{"compound": "Ba5In2Sb", "space_group": "I4/mcm", "method": "DFT-r2SCAN", "average Ba Bader charge [e]": 1.05, "average In Bader charge [e]": -1.58, "average Sb Bader charge [e]": -2.03}
{"compound": "Rh2ZnSi", "space_group": "P4/mmm", "method": "DFT-r2SCAN", "average Rh Bader charge [e]": -0.77, "average Zn Bader charge [e]": 0.44, "average Si Bader charge [e]": 1.10}